Computed values

According to r²SCAN, lead-doped Hf$_{0.5}$Zr$_{0.5}$O$_{2}$ in the polar Pca2_1 phase, Pb on 3.12% of cation sites with compensating V_O on 1.56% of O sites (stress-free, one quasi-random Zr16Hf15PbO63 cell) (remark: not checked against measurements) has a cell length a of 5.283 Å, a cell parameter b of 5.049 Å and a lattice parameter c of 5.097 Å.